HSE06 gives the (110) face of monoclinic Gd₁₁Y₅O₂₄ in C2, no. 5 (outermost layer GdO₂, subsurface O, 2 Y, O, GdO₂ and GdO₃, from the bulk band edges) an ionization potential of 5.8 eV.

r2SCAN gives the (100) face of calcium ferrite-type CaAl₂O₄ in Pnma, no. 62 (outermost layer Ca, subsurface O, from the bulk band edges) an ionization potential of 5.0 eV.